First-principles data

We ran PBEsol on HSE06 geometries on the Ti-H pair (Ti_Mg–H_i) in magnesium oxide MgO (charge 0, spin 1/2, about Cs symmetry, nucleus: Ti with 1 H at 1.62 Å and 6 O at 2.15 to 2.18 Å, part of the defect and with the most spin) (remark: transition-metal guests' couplings missed their lab check; the orbital term is left out, and may be large) and found that its axial ⁴⁷Ti hyperfine coupling b (A∥ = a + 2b) is 14.8 MHz.